Computed values

Within DFT-r2SCAN, Ir2Y6O in C2/m is found to have a volumetric mass density of 7.28 g/cm³, a decomposition energy ΔEd (compound minus competing phases) of 69 meV/atom, an atomisation energy per atom of 5.83 eV/atom and a D(EF) of 0.68 per eV per atom.